Computed values

methylated amorphous SiO2 (a model of SiOCH), with 2.8 Si-CH3 and 1.4 OH per nm², AlCl3 adsorbed on a full inhibitor layer of (dimethylamino)trimethylsilane (bound by SiMe3(NMe2) + H* → SiC3H9* + C2H7N; 0.7 per nm²), 1.45 nm² cell, gas at 10 Pa
functional: transition-state theory on optB88-vdW//r²SCAN+rVV10
remark: not checked against measurements; one patch of a glass that a learned potential made; the slab may have a lower form; with estimated vibrations
log10 θ_mol,eq (fractional, non-reactive) at 250 °C: -2.7

bare Co(0001), surface Co atom (bonded to 9 Co, and to C of the adsorbate; level with the adsorbate-free surface's top heavy atom) beside reacted thiophene (rearranged), coverage 1.19 per nm²
functional: PBEsol ΔSCF on r²SCAN+rVV10 geometries
remark: its lab check passed, but had no case like this; its calibration, in a metal, may not carry over; other products may be lower; about the mean of a spin-split line
Co 2p3/2 XPS peak position on a Fermi-referenced binding-energy scale calibrated with one measured line: 778.31 eV

reaction cyclo[C(CH2CH3)CH2CH2CHCH]* → EtCpH* + H* on Ir(111), EtCpH: 1-ethylcyclopentadiene
functional: harmonic transition-state theory on RPBE//rev-vdW-DF2
log10 of the rate constant of the forward reaction in s⁻¹ at 200 °C: 9.2
log10 of the rate constant of the forward reaction in s⁻¹ at 300 °C: 9.8
log10 of the rate constant of the forward reaction in s⁻¹ at 400 °C: 10.3
log10 k_b (s⁻¹ per site, unit coverages) at 300 °C: 6.0

bare amorphous InGaZnO4, surface O atom (bonded to Ga, Zn and In, and to Ru of the adsorbate; 2.0 Å below the adsorbate-free surface's top heavy atom) beside intact adsorbed RuO4, coverage 0.86 per nm²
functional: HSE06 ΔSCF on r²SCAN+rVV10 geometries
remark: its lab check passed, but had no case like this; one small patch, and a learned potential made the glass
E_B(O 1s) (adsorbate-free surface E_vac = 0, calibrated to one experimental line): 536.29 eV
O 1s chemical shift referenced to the substrate's own O 1s line: 0.24 eV

conversion of surface-bound MoCl5 and BH2 into surface-bound MoCl4 and BH2Cl on Mo(321)
functional: optB88-vdW//rev-vdW-DF2
remark: this method puts whole depositions too far uphill
reaction energy with each species adsorbed separately: 0.27 eV

(100) HfF4 with one additional HfF4 unit, reaction Hf* + 4 F* + Sn(acac)2(g) → HfF3(acac)(g) + SnF(acac)(g) at the added Hf atom (originally bonded to 6 F), surface unit cell of 1.52 nm²
functional: r²SCAN+rVV10
remark: this method missed its lab check on which materials etch
overall reaction energy per removed atom: 1.59 eV

bare amorphous HfO2, etch step CH3Cl(g) → CH3 (on 1 O) + Cl (on 1 Hf) (CH3Cl breaking its C-Cl bond), 1.19 nm² cell
functional: r²SCAN+rVV10
remark: one patch of a glass that a learned potential made
Bader charge of the reacting Hf atom at the transition state: 2.65 e
Bader charge of the reacting O atom at the transition state: -1.24 e
Bader charge of the reacting C atom at the transition state: 0.11 e
Bader charge of the reacting Cl atom at the transition state: -0.53 e

stepped Si(001)-(2×1) with rebonded SB steps, H-terminated except at the reaction site, reaction SiH2Cl2(g) → SiH2Cl* + Cl* (dissociative adsorption; SiH2Cl goes to the Ge atom and Cl to the Si atom) at two neighbouring rebonded atoms at a step's foot (bare Si and bare Ge), surface cell area 4.73 nm²
functional: HSE06-D3(BJ)//r²SCAN+rVV10
remark: r2SCAN+rVV10 missed its lab check on barriers; a barrierless path may exist
activation barrier from the adsorbed state: 0.04 eV
ΔE_TS with reactants at infinite separation as reference: -0.58 eV
E_a,rev: 1.98 eV